Q: What does DFT-r2SCAN give for G-phase Co₁₆Nb₆Ge₇?
A: The V/N is 12.7 A^3/atom.

Task: estimate the DFT-r2SCAN result for BeMgSi₂P₄ (I4̄, #82).
Answer: V/N 18.8 A^3/atom